Calculated properties

- chalcopyrite CuBS2, As(Cu), substituted fraction x = 1/10: HSE06 substitution energy 4.15 eV
- Sc6Zr2Ag, (10-10) film, thickness t ≈ 15 Å (ordered-cell indices), Y substitution at the outermost Sc sites: HSEsol theoretical E_g 0.00 eV
- Rb2Ag4S3 in C2/m, no. 12, Se(S) (site 2 of 3), substituted fraction x = 1/12: PET-OMat-S (machine-learned potential) substitution energy -0.06 eV
- (10-10)-oriented YNi2Ga surface in P6_3/mmc, no. 194, thickness t = 10.6 Å: GAM work function Φ 3.42 eV
- BaAlGaSe4 in Ama2, no. 40: HSE06 (remark: doubtful: it includes the strain energy of another functional's geometry) alloy formation enthalpy from the Cccm parent compounds BaGa2Se4 and BaAl2Se4 1.008 meV atom⁻¹
- Sc7NiBr12 in R-3, no. 148, Vac(Br)× (site 1 of 2), periodic cell with 40 atoms: PBEsol0 (remark: doubtful) theoretical maximum bandgap in the neighbourhood of the Fermi energy 1.410 eV, theoretical occupied-unoccupied gap 1.410 eV
- (101)-oriented SrLa3Zn2 surface in P4/mmm, no. 123, thickness t = 10.9 Å: PBEsol DOS within ~0.2 eV of E_F 1.390 states/eV per atom
- Mg3La4Co2 in P2/m, no. 10, Vac(La)× (15-fold site), periodic cell with 36 atoms: r²SCAN mean outward relaxation of the nearest neighbours around the defect 0.087 angstrom, maximum host-atom displacement Δr_max 0.989 angstrom